DFT results

tetragonal CeC2 [I4/mmm]
functional: r²SCAN+rVV10
density ρ: 5.97 g/cm³
energy relative to competing phases: 13 meV/atom
E_coh: 6.89 eV per atom
total density of states (TDOS) at EF: 0.58 per eV per atom
experiment: density = 5.47 g/cm³

sulvanite-type copper tantalum telluride, neutral Te vacancy
functional: r²SCAN with the RPA's correction
Te vacancy formation energy with RPA correction: 3.74 eV